DFT results

## Sn_3 cluster on the clean RuO2(110) surface, unreacted with the surface
DFT (PBEsol) results
remark: the same calculation in r2SCAN+rVV10 missed its lab check; the slab's magnetism may be an artefact
E(heaped or upright) − E(flat-lying): 1.89 eV

## 4-atom Sn cluster on TiN(111) terminated by a complete F layer at the positions of the next N layer, unreacted with the surface
DFT (PBEsol) results
remark: the same calculation in r2SCAN+rVV10 missed its lab check; an idealized termination
E(heaped or upright) − E(flat-lying): 0.04 eV

## adsorbed manganese cluster of 4 atoms on the clean Ta-terminated θ-TaN(0001) surface, unreacted with the surface
RPBE results
remark: the same calculation in r2SCAN+rVV10 missed its lab check
E(heaped or upright) − E(flat-lying): 1.31 eV

## a 4-atom Mn cluster on Rh(111), unreacted with the surface
DFT (PBEsol) results
remark: the same calculation in r2SCAN+rVV10 missed its lab check
E(heaped or upright) − E(flat-lying): 1.89 eV

## Zn_4 cluster on the clean MgO(100) surface, unreacted with the surface
HSE06+D3(BJ)//r2SCAN+rVV10 results
remark: the same calculation in r2SCAN+rVV10 missed its lab check
E(heaped or upright) − E(flat-lying): -0.30 eV

## 2 Mg atoms clustered on an α-cristobalite SiO2(101) surface having 4.9 single surface hydroxyls (one OH per Si) per nm², unreacted with the surface
DFT (PBEsol) results
remark: the same calculation in r2SCAN+rVV10 missed its lab check; may include a change of the surface itself
E(heaped or upright) − E(flat-lying): 0.05 eV

## Nb_5 cluster on the clean ZrN(100) surface, unreacted with the surface
RPBE results
remark: the same calculation in r2SCAN+rVV10 missed its lab check
E(heaped or upright) − E(flat-lying): -0.04 eV

## adsorbed Ag 3-mer on clean rutile-type TiO2(110), unreacted with the surface
r2SCAN+rVV10 results
remark: this method missed its lab check; depends on the slab's thickness
E(heaped or upright) − E(flat-lying): -0.05 eV

## 6-atom Mg cluster on H-covered Si(100)-(2×1), each dimer atom bearing one H, unreacted with the surface
rev-vdW-DF2 results
remark: the same calculation in r2SCAN+rVV10 missed its lab check; a lower flat form between the capping groups may have been missed; a larger cell may hold a lower, longer shape; rests on an intact structure that is metastable against reacting with the surface
E(heaped or upright) − E(flat-lying): -0.33 eV

## 4-atom Mg nucleus on an Al(111) substrate, unreacted with the surface
DFT (PBEsol) results
remark: the same calculation in r2SCAN+rVV10 missed its lab check
E(heaped or upright) − E(flat-lying): 0.82 eV

## Sn_4 cluster on the clean NiAl(110) surface, unreacted with the surface
RPBE results
remark: the same calculation in r2SCAN+rVV10 missed its lab check
E(heaped or upright) − E(flat-lying): 1.01 eV

## W_4 cluster on the clean RuAl(110) surface, unreacted with the surface
RPBE results
remark: the same calculation in r2SCAN+rVV10 missed its lab check
E(heaped or upright) − E(flat-lying): 0.98 eV

## a 4-atom Zn cluster on bare GaAs(110), unreacted with the surface
r2SCAN+rVV10 results
remark: this method missed its lab check; may include a change of the surface itself; the flat form isn't level
E(heaped or upright) − E(flat-lying): 0.37 eV

## 2-atom Sb cluster on Ru(0001) covered by a full monolayer of H in fcc hollow sites, unreacted with the surface
DFT (PBEsol) results
remark: the same calculation in r2SCAN+rVV10 missed its lab check
E(heaped or upright) − E(flat-lying): 2.65 eV

## Zn_6 cluster on 1L-MoSe2, unreacted with the surface
r2SCAN+rVV10 results
remark: this method missed its lab check; a larger cell may hold a lower, longer shape
E(heaped or upright) − E(flat-lying): 0.28 eV

## Al_2 cluster on a 1T-SnS2 monolayer, unreacted with the surface
DFT (PBEsol) results
remark: the same calculation in r2SCAN+rVV10 missed its lab check; rests on an intact structure that is metastable against reacting with the surface
E(heaped or upright) − E(flat-lying): 0.83 eV

## a 4-atom Cu cluster on bare monoclinic WO3(001), unreacted with the surface
DFT (PBEsol) results
remark: the same calculation in r2SCAN+rVV10 missed its lab check; the flat form isn't level
E(heaped or upright) − E(flat-lying): 0.06 eV

## 3-atom Nb cluster on the bare m-HfO2(-111) surface, unreacted with the surface
DFT (PBEsol) results
remark: the same calculation in r2SCAN+rVV10 missed its lab check; the heaped form may be barely stable, or a saddle
E(heaped or upright) − E(flat-lying): 2.07 eV

## Nb_5 cluster on the clean TiC(100) surface, unreacted with the surface
DFT (PBEsol) results
remark: the same calculation in r2SCAN+rVV10 missed its lab check
E(heaped or upright) − E(flat-lying): 0.58 eV

## Mg_4 cluster on a 1T-PtSe2 monolayer, unreacted with the surface
rev-vdW-DF2 results
remark: the same calculation in r2SCAN+rVV10 missed its lab check; rests on an intact structure that is metastable against reacting with the surface; the flat form isn't level
E(heaped or upright) − E(flat-lying): 0.01 eV

## a 3-atom Fe cluster on β-Si3N4(10-10) with 4.5 NH2 and 4.5 NH per nm², unreacted with the surface
DFT (PBEsol) results
remark: the same calculation in r2SCAN+rVV10 missed its lab check; may include a change of the surface itself; an atom lies within the surface; rests on an intact structure that is metastable against reacting with the surface; the flat form isn't level
E(heaped or upright) − E(flat-lying): 0.21 eV